Crystal  Symmetry  System  Functional  Remark  Result
C$_{6}$H$_{8}$N$_{2}$O$_{2}$S  #14  -  HSE06+D3(BJ)  -  computed lowest direct band-gap energy E$_{dir}$ 4.095 eV
Ba2CaTaSe6  C2/m  -  r²SCAN  -  d$_{avg}$ (Se site to first-shell neighbours) 2.563 Å
Al$_{5}$As$_{2}$Sb$_{3}$  #166  +2% uniaxial strain along [0001]  r²SCAN  -  lattice parameter along the a axis 3.822 Å; cell length c 50.95 Å; theoretical density 5.022 g/cm^3; average nearest-neighbor distance ⟨d$_{NN}$⟩ 2.728 Å; distance from aluminum to the closest atom in its first coordination shell 2.645 Å; longest Al–neighbour distance in the first coordination sphere 2.918 Å
CsKSeF$_{6}$  #149  -  r²SCAN  -  mean atomic volume 22.4 Å³ per atom
RbTlRuF$_{6}$  #216  on the lattice of KTlRuF6  GGA-PBEsol  -  spin polarization near the Fermi level -100 %; maximum local spin moment 1.496 Bohr magnetons
Sn$_{3}$ZnO$_{4}$  #38  -  HSE  -  computed lowest direct band-gap energy E$_{dir}$ 2.774 eV
NbRu$_{4}$Al$_{3}$  #65  -0.8% biaxial strain in the (100) plane  HISS  -  mean atomic volume 13.5 Å³ per atom
HfTiCl$_{6}$  #225  -  r²SCAN  doubtful  isotropic Poisson ratio (VRH) 0.260; polycrystalline shear wave velocity 2.833 km/s; Debye characteristic temperature from elastic data 301.8 K
La$_{2}$Te$_{2}$HF  #187  -  r²SCAN  -  computed bandgap energy 1.84 eV
CdMnSe$_{2}$  #8  -0.8% biaxial strain in the (001) plane  r²SCAN  -  longest Mn–neighbour distance in the first coordination sphere 2.559 Å; out-of-plane strain ε$_{⊥}$ for the (001) orientation 0.801 %
CP2OSe2  P212121  -  r2SCAN+D3(BJ)  -  conduction-band effective mass 1.61 mₑ
WRu$_{2}$Ni$_{3}$Al$_{4}$  #99  -  PET-OMat-S (machine-learned potential)  -  mean atomic volume 13.0 Å³ per atom
TaPt2Pd  Pmmn  -1.6% biaxial strain in the (001) plane  SevenNet-l3i5 (machine-learned potential)  -  strain energy 7.688 meV per atom; direction-averaged in-plane stress σ$_{ip}$ (positive for tension) -4.926 GPa
ScTe4  P4/mcc  -  MACE-MPA-0 (machine-learned potential)  -  bulk modulus B$_{0}$ 17 GPa
Ba2Sc2O5  P4/mmm  at 20 GPa  HSE  -  mean atomic volume 13.7 Å³ per atom
LiCuZnHfS$_{4}$  #16  +2% uniaxial strain along [010], other dimensions held  HLE16  -  conduction-band effective mass 0.76 mₑ